crystal, theory, remark, result, measured
orthorhombic dimolybdenum carbide (010) deposited on tetragonal titanium hydride (101), r2SCAN+rVV10, -, interface separation energy 3.49 J/m^2; minimum atom–atom distance between film and substrate 1.82 Å; ΔΦ (Mo2C relative to TiH2) 0.250 eV, -
P42/mnm TaO2(110) on P42/mbc PdSe(100), r2SCAN+rVV10, -, minimum atom–atom distance between film and substrate 2.17 Å; interfacial dipole -1.95 eV, -
cubic germanium(110) with a cubic copper tantalum sulfide (110) overlayer, r2SCAN+rVV10 with HSE06 band edges, -, valence band step from Ge to Cu3TaS4 -1.56 eV; conduction band step from Ge to Cu3TaS4 0.614 eV, -
cubic aluminum(111) deposited on monoclinic zinc tungstate (010), r2SCAN+rVV10, this method failed a lab check: work of separation, interface separation energy 0.819 J/m^2, -
"aluminum nitride/gallium nitride heterojunction, coherently strained to (0001)-oriented Al0.35Ga0.65N", HSE06 + SOC, this method failed a lab check: barrier for holes, valence band step from GaN to AlN -0.626 eV, "the interface of AlN with GaN (wurtzite): valence band offset 0.6 eV (in size, film, GaN grown on AlN, strained)"
P-6m2 TaN(10-10) on F-43m ZnSe(110), r2SCAN+rVV10 with HSE06 band edges, this method failed a lab check: a barrier's change between two metals on one substrate, n-type SBH 1.83 eV; p-type SBH 0.516 eV, -
InP/AlAs on In0.125Ga0.875As(110), HSE06 + SOC, -, conduction band step from InP to AlAs 0.279 eV; valence band step from AlAs to InP 0.283 eV; calculated bandgap of InP 1.41 eV; calculated bandgap of AlAs 1.97 eV, -
hexagonal cadmium sulfide (10-10) with a cubic potassium bromide (100) overlayer, r2SCAN+rVV10 with HSE06 band edges, -, valence band step from CdS to KBr -1.29 eV; conduction band step from CdS to KBr 2.04 eV, -